compound, case, theory, remark, result
N dangling bond (backed by two Si) with O in place of the N near the interface of nitrided SiO2 on Si(001), 2.0 Å into the amorphous SiO2 from interface 2, HSE, one site in one model; not checked against measurements, passivation reaction energy (negative if exothermic) exchanging atoms with O2 molecules and N2 molecules (Fermi level at mid-gap of Si) -4.47 eV
N dangling bond (backed by three Ga) with O in place of the N near the interface of Al2O3 on GaN(0001), "1.2 Å into the GaN from interface 2, the N face, (000-1), of GaN against Al2O3", r²SCAN, one site in one model; not checked against measurements, passivation reaction energy (negative if exothermic) exchanging atoms with O2 molecules and N2 molecules (Fermi level at mid-gap of GaN) -3.94 eV
an N dangling bond (backed by three Al) with O in place of the N near the interface of Al2O3 on Al0.25Ga0.75N(0001), "1.3 Å into the Al0.25Ga0.75N from interface 2, the N face, (000-1), of Al0.25Ga0.75N against Al2O3", r²SCAN, one site in one model; not checked against measurements, passivation reaction energy (negative if exothermic) exchanging atoms with O2 molecules and N2 molecules (Fermi level at mid-gap of Al0.25Ga0.75N) -4.38 eV
N dangling bond (backed by two Si) with O in place of the N near the interface of Si4O5N2 on Si(001), 3.7 Å into the amorphous Si4O5N2 from interface 2, HSE, one site in one model; not checked against measurements, passivation reaction energy (negative if exothermic) exchanging atoms with O2 molecules and N2 molecules (Fermi level at mid-gap of Si) -4.65 eV